According to HISS, Au_Si-N_Si in diamond cubic Si (overall spin moment 1 μB when the defect charge is +1, 2 μB when it is 0) (remark: the spin is unsure; such values missed their lab check) has a luminescence band width at 0 K for capture of an electron by the defect with charge +1 of 0.12 eV.
According to PBEsol, the band of the antisymmetric Ir-O stretch of O bonded to three Ir (2 modes per cell) at the reacting site after the step OH* → O* + H* (earlier: OH is adsorbed alone) on Ir(111) (clean) (1.0 nm² supercell) (remark: not checked against measurements; the product may have lower forms) has an absolute IR intensity A per cell (E-field perpendicular to the surface) of 0.0 km/mol.
At the optB86b-vdW level, an antiparallel bilayer of CdI2-type CaBr2 sliding from AbC AcB to AbC BaC stacking (sites lettered from the bottom, anions in capitals) (remark: not checked against measurements; sensitive to the choice of valence shells) shows a shear domain-wall energy per unit length in the FK model of 0.395 eV/nm, an energy per unit length of a tensile strain soliton (FK model) of 0.622 eV/nm and a tensile domain wall width (Frenkel-Kontorova model) of 4.61 nm.
At the r2SCAN level, Ni-site Sb in amorphous Ni₆₀Nb₄₀ (average over sites) (remark: not checked against measurements; a learned potential made the glass; only 2 sites gave a value; sites were chosen for an easy hop of the host's atom) shows a binding energy to a neighboring Ni vacancy (positive = attractive) of 0.47 eV and a ΔE‡ for the hop into a neighboring Ni vacancy of 0.16 eV.
At the DD-PBE0 on HSE06 geometries level, Cl_C-P_C in 4H-SiC (4H polytype, -1 charge state, spin-1/2, C_h and C_k sites, roughly C1 symmetry) (remark: probably depends on the cell's size) shows a N↑ − N↓ summed over all C atoms of 0.28 electrons, a N↑ − N↓ summed over all Cl atoms of 0.02 electrons, a N↑ − N↓ summed over all P atoms of 0.00 electrons and a N↑ − N↓ summed over all Si atoms of 0.69 electrons.
According to optB88-vdW//rev-vdW-DF2, Ti(C₆H₆)₂ on CH₃-covered C54 TiSi₂(111) (Si-terminated, initially 7.7 CH₃/nm²) (1.82 nm² surface supercell) (remark: the same calculation in rev-vdW-DF2 missed its lab check on clean surfaces; the surface itself rearranges; it binds differently on the clean surface) has a ΔE_ads relative to the clean surface (positive = weaker adsorption) of 0.42 eV.
According to DD-r2SCAN, Hg on Ge's site in rutile GeO2 in P42/mnm (net spin 1 μB at charge +1 and 2 μB at charge 0) (remark: from an extrapolated curve; such barriers missed their lab check, and real ones can be far lower) has a classical barrier to hole trapping by the defect in charge state 0, from configuration-coordinate curves of 0.00 eV.
According to r2SCAN, the bcc Mo(001)/C/bcc Mo(001) junction with 6.7 C atoms per nm² (stacking from bottom to top, close-packed rows parallel) (remark: an idealized interface; a lower electronic state may exist) has an average Bader charge of C atoms in the interlayer of -1.57 e and a min. C-Mo interatomic distance, d_min of 2.01 Å.
At the r2SCAN level, polar orthorhombic (Pca21) ZrO2 (clamped to the polar phase's (011) plane at 0% biaxial strain, in its own lowest orientation) (remark: not checked against measurements) shows a shortest pseudocubic lattice parameter of 5.071 Å, a median of the three pseudocubic lattice parameters of 5.097 Å and a longest edge of the pseudocubic cell of 5.286 Å.
At the B3LYP-D4/C-PCM with 12 explicit outer waters level, the aqueous [Hf(C₂H₃O₂)₂(OH)₄]²⁻ ion (pentagonal bipyramidal, singlet, ligand bound by 3 carboxyl O; ligand, in any protonation state: acetate) shows an average Hf–O(carboxyl) bond length of 2.316 Å, a mean hafnium–oxygen distance for coordinated OH⁻ of 2.093 Å, a number of H-bonds donated by the solute to the outer waters of 3 and a H-bond count with outer waters (solute as acceptor) of 12.
At the PBE0-D3(BJ)/SMD//B3LYP-D4 level, hydrolysis of the Si–N bond in the silicon nitride cluster model SiF₃-N(SiH₃)₂ by water in aqueous solution (associative pathway in pure water, 6 extra explicit H2O) (remark: this method missed its lab check; the vibrations don't confirm a saddle) shows a free energy of the Si–O bond-forming transition state TS1 relative to the isolated reactants at 25 °C of 38.6 kJ/mol.
At the DD-r2SCAN + one-dimensional multiphonon theory with HSE06 coupling level, Fe on Ga's site next to interstitial H in wurtzite GaN in P63mc (net spin 5 μB at charge +1 and 4 μB at charge 0, in a metastable form at charge 0) (remark: a lower electronic state was found; from an extrapolated curve; other routes probably dominate; such values missed their lab check badly, and real capture can be far faster) shows a direct nonradiative multiphonon electron capture cross section at T = 300 K, initial charge state +1 of 9.2e-17 cm².